Simulation summary

vdW-DF-cx run on ScRhNiLi (F-43m) finished: formation energy from the elements = -0.4 eV per atom
SevenNet-l3i5 (machine-learned potential) run on Sr2YScAg2Se6 (Cm) finished: formation energy from the elements = -1.5 eV per atom
r2SCAN+rVV10 run on trigonal Hf₃ScP₄ (P3m1) finished: formation energy from the elements = -1.5 eV per atom
RPA@r2SCAN run on ScAgSe2 (P-3m1) finished: formation energy from the elements = -1.3 eV per atom
DFT (LDA) run on Ag2ZnGeS4 (Pc) (remark: doubtful: it includes the strain energy of another functional's geometry) finished: formation energy from the elements = -0.4 eV per atom; vs measured: Ag2ZnGeS4 (phase not stated): formation enthalpy -448.9 kJ/mol, or -0.5816 eV/atom (298.15 K, from equilibrium with GeS, Ge and ZnS, extrapolated from about 500 K, EMF of galvanic cells)
PBEsol+D3(BJ) run on rhombohedral Cd₇S₂Se₂Te₃ (R3m) (remark: doubtful: it includes the strain energy of another functional's geometry) finished: formation energy from the elements = -0.4 eV per atom
DFT-PBEsol run on rhombohedral NaLaHf₂O₆ (R3) (remark: doubtful) finished: formation energy from the elements = -3.3 eV per atom
LAK run on orthorhombic PbSn₃Se₂S₂ (Cmmm) finished: formation energy from the elements = -0.4 eV per atom
DFT-HSE06 run on tetragonal SrCaMnSeO₆ (I-4) (remark: not the ground state) finished: formation energy from the elements = -1.8 eV per atom
DFT-PBEsol run on TaZrMo2P4 (Amm2) finished: formation energy from the elements = -0.9 eV per atom
SevenNet-0 (machine-learned potential) run on ScSe (P63/mmc) finished: formation energy from the elements = -1.6 eV per atom
DFT (LDA) run on rhombohedral Ga₇P₂Sb₅ (R3m) (remark: doubtful: it includes the strain energy of another functional's geometry) finished: formation energy from the elements = -0.1 eV per atom
PET-MAD-S 1.6 (machine-learned potential) run on ScAl2BN4 (Pm) finished: formation energy from the elements = -1.3 eV per atom
DFT-r2SCAN run on SrGaTaS5 (C2/c) finished: formation energy from the elements = -1.3 eV per atom
DFT-HSE06 run on Sn3WS2Se3 (P3m1) (remark: doubtful: it includes the strain energy of another functional's geometry) finished: formation energy from the elements = -0.1 eV per atom
SG4 run on orthorhombic LaHfC (Pmmn) finished: formation energy from the elements = -0.4 eV per atom
rVV10 run on rhombohedral Si₃Te₄ (R-3m) finished: formation energy from the elements = 0.1 eV per atom
BEEF-vdW run on triclinic Sb₂N₂TeSe (P-1) (remark: doubtful: it relaxed to a cell whose proportions differ from the given one's by over 8%) finished: formation energy from the elements = -0.1 eV per atom
DFT-PBEsol run on Pd5SbGe (P4/mmm) finished: formation energy from the elements = -0.5 eV per atom
DFT-PBEsol run on monoclinic GaB₃AsBi₃ (Cm) finished: formation energy from the elements = 0.5 eV per atom
DFT (LDA) run on orthorhombic Mn₃Zn₂Al (Cmmm) (remark: doubtful: it includes the strain energy of another functional's geometry) finished: formation energy from the elements = 0.1 eV per atom
DFT-PBEsol run on trigonal Li₄Se₃S (P3m1) finished: formation energy from the elements = -0.9 eV per atom
DFT-PBEsol run on rhombohedral TiSi₃C₄ (R3m) finished: formation energy from the elements = -0.2 eV per atom
PET-OMat-S (machine-learned potential) run on tetragonal LaYGa₂ (P4/mmm) finished: formation energy from the elements = -0.6 eV per atom